First-principles data

Ni3In2 (P63/mmc) was studied in MACE-MPA-0 (machine-learned potential), where its ΔHf equals -0.14 eV per atom.
Within DFT (PBEsol), Nb8Ni (I4/mmm) is found to have a bulk modulus of 188 GPa.